Computed values

According to r²SCAN, Ti4ZnIn3 (P4/mmm) has a shear modulus of 65.8 GPa, a Young's modulus of 163 GPa, a Poisson ratio of 0.24, a density of 6.87 g/cm³, a hydrostatic bulk modulus of 103 GPa and a universal anisotropy index of 0.36.
According to r²SCAN, Ca3Al11 (Immm) has a shear modulus of 33.6 GPa, a Young's modulus of 85.5 GPa, a Poisson ratio of 0.27, a density of 2.45 g/cm³, a hydrostatic bulk modulus of 62.1 GPa and a universal anisotropy index of 0.12.
According to r²SCAN, CsSn (I4_1/acd) has a shear modulus of 6.8 GPa, a Young's modulus of 17.1 GPa, a Poisson ratio of 0.26, a density of 4.44 g/cm³, a hydrostatic bulk modulus of 11.9 GPa and a universal anisotropy index of 0.18.
At the r²SCAN level, ScTa2C3 (Immm) shows a shear modulus of 217 GPa, a Young's modulus of 519 GPa, a Poisson ratio of 0.19, a density of 10.8 g/cm³, a hydrostatic bulk modulus of 282 GPa and a universal anisotropy index of 0.05.
At the r²SCAN level, Y2SnS (R-3m) shows a shear modulus of 26.1 GPa, a Young's modulus of 69.2 GPa, a Poisson ratio of 0.33, a density of 5.32 g/cm³, a hydrostatic bulk modulus of 65.4 GPa and a universal anisotropy index of 5.2.
According to r²SCAN, Sc2TaRu3 (Cmmm) has a shear modulus of 96.6 GPa, a Young's modulus of 248 GPa, a Poisson ratio of 0.28, a density of 9.89 g/cm³, a hydrostatic bulk modulus of 190 GPa and a universal anisotropy index of 0.28.
At the r²SCAN level, BaRhZn2In (P4/mmm) shows a shear modulus of 27.7 GPa, a Young's modulus of 73.0 GPa, a Poisson ratio of 0.31, a density of 6.54 g/cm³, a hydrostatic bulk modulus of 65.4 GPa and a universal anisotropy index of 6.8.
At the r²SCAN level, Hf4Cr4Si7 (I4/mmm) shows a shear modulus of 109 GPa, a Young's modulus of 262 GPa, a Poisson ratio of 0.20, a density of 8.33 g/cm³, a hydrostatic bulk modulus of 143 GPa and a universal anisotropy index of 0.02.
At the r2SCAN+rVV10 level, C18H18CoN4O6 (P-1) shows a shear modulus of 7.9 GPa, a Young's modulus of 21.1 GPa, a Poisson ratio of 0.34, a density of 1.69 g/cm³, a hydrostatic bulk modulus of 19.3 GPa and a universal anisotropy index of 5.3.
At the r²SCAN level, TaCoP (Pnma) shows a shear modulus of 135 GPa, a Young's modulus of 345 GPa, a Poisson ratio of 0.28, a density of 12 g/cm³, a hydrostatic bulk modulus of 265 GPa and a universal anisotropy index of 0.14.
According to r²SCAN, LiBaGdO3 (Cmcm) has a shear modulus of 42.2 GPa, a Young's modulus of 110 GPa, a Poisson ratio of 0.31, a density of 6.42 g/cm³, a hydrostatic bulk modulus of 93.6 GPa and a universal anisotropy index of 1.9.
According to r²SCAN, Sc3CoRu2Ga3 (P-62m) has a shear modulus of 40.5 GPa, a Young's modulus of 110 GPa, a Poisson ratio of 0.36, a density of 6.95 g/cm³, a hydrostatic bulk modulus of 129 GPa and a universal anisotropy index of 0.45.
According to r²SCAN, BaIrSn2 (Cmcm) has a shear modulus of 29.6 GPa, a Young's modulus of 77.2 GPa, a Poisson ratio of 0.30, a density of 8.78 g/cm³, a hydrostatic bulk modulus of 61.7 GPa and a universal anisotropy index of 1.1.
According to r²SCAN, Y2Ti4Al3N3 (C2/c) has a shear modulus of 104 GPa, a Young's modulus of 250 GPa, a Poisson ratio of 0.20, a density of 4.59 g/cm³, a hydrostatic bulk modulus of 139 GPa and a universal anisotropy index of 0.05.
At the r2SCAN+U level, Zn2CrTa2O8 (P-1) shows a shear modulus of 49.3 GPa, a Young's modulus of 131 GPa, a Poisson ratio of 0.33, a density of 7.48 g/cm³, a hydrostatic bulk modulus of 119 GPa and a universal anisotropy index of 0.98.
According to r²SCAN, LaRh2PtB (P4/mmm) has a shear modulus of 50.5 GPa, a Young's modulus of 138 GPa, a Poisson ratio of 0.37, a density of 11.5 g/cm³, a hydrostatic bulk modulus of 178 GPa and a universal anisotropy index of 1.3.
According to r²SCAN, PtAu6In (Amm2) has a shear modulus of 24.3 GPa, a Young's modulus of 69.1 GPa, a Poisson ratio of 0.42, a density of 17.6 g/cm³, a hydrostatic bulk modulus of 152 GPa and a universal anisotropy index of 0.69.
At the r2SCAN+rVV10 level, Rb2Ag2GeS4 (C2/c) shows a shear modulus of 11.4 GPa, a Young's modulus of 29.5 GPa, a Poisson ratio of 0.30, a density of 4.22 g/cm³, a hydrostatic bulk modulus of 24.0 GPa and a universal anisotropy index of 0.09. In experiments on Rb2Ag2GeS4 (monoclinic), the density is 4.159 g/cm³ (calculated from X-ray cell).
According to r²SCAN, La5AuAl19 (I4mm) has a shear modulus of 34.0 GPa, a Young's modulus of 88.8 GPa, a Poisson ratio of 0.31, a density of 4.41 g/cm³, a hydrostatic bulk modulus of 76.4 GPa and a universal anisotropy index of 0.22.
At the r²SCAN level, Y2Zn6In (P-3m1) shows a shear modulus of 19.2 GPa, a Young's modulus of 53.3 GPa, a Poisson ratio of 0.39, a density of 6.79 g/cm³, a hydrostatic bulk modulus of 79.3 GPa and a universal anisotropy index of 6.5.
At the r2SCAN+rVV10 level, In4SbTe3 (I4/mmm) shows a shear modulus of 23.3 GPa, a Young's modulus of 61.0 GPa, a Poisson ratio of 0.31, a density of 6.89 g/cm³, a hydrostatic bulk modulus of 52.6 GPa and a universal anisotropy index of 0.45.
According to r²SCAN, Ti2RuRh (P4/mmm) has a shear modulus of 73.6 GPa, a Young's modulus of 199 GPa, a Poisson ratio of 0.35, a density of 8.55 g/cm³, a hydrostatic bulk modulus of 218 GPa and a universal anisotropy index of 0.13.
According to r²SCAN, Ti2VGe6 (C222) has a shear modulus of 106 GPa, a Young's modulus of 250 GPa, a Poisson ratio of 0.18, a density of 7.02 g/cm³, a hydrostatic bulk modulus of 131 GPa and a universal anisotropy index of 0.11.
At the r²SCAN level, ScFe4Sn6 (I-42m) shows a shear modulus of 28.7 GPa, a Young's modulus of 76.3 GPa, a Poisson ratio of 0.33, a density of 7.39 g/cm³, a hydrostatic bulk modulus of 75.6 GPa and a universal anisotropy index of 1.2.